Calculated properties

[mBEEF] Ge2SeS (Cm) (remark: doubtful): mean electron mass = 0.32 electron masses
[mTASK] YCuOTe (P4/nmm): mean electron mass = 1.38 electron masses
[vdW-DF-cx] Al4P2AsSb (Amm2): mean electron mass = 0.28 electron masses
[rev-vdW-DF2] Ge2STeSe2 (Cm) (remark: doubtful: the gap is so narrow that the bands may be inverted): mean electron mass = 0.43 electron masses
[PBEsol] V2MgBa2O8 (R-3m): mean electron mass = 1.78 electron masses
[LDA] Cd2ZnMg2O5 (Imm2): mean electron mass = 0.17 electron masses
[WC] AcRhH6 (R-3m): mean electron mass = 0.50 electron masses
[r²SCAN+SOC] Al5GaP3As3 (P3m1): mean electron mass = 0.35 electron masses
[PBEsol] K2NaF3 (I4/mmm): mean electron mass = 0.56 electron masses
[PBEsol] AlSc2N3 (P21/m) (remark: doubtful): mean electron mass = 0.29 electron masses
[r2SCAN] MgZn2S2Te (P3m1): mean electron mass = 0.20 electron masses
[WC] HfAg4Te3S (Cm): mean electron mass = 0.35 electron masses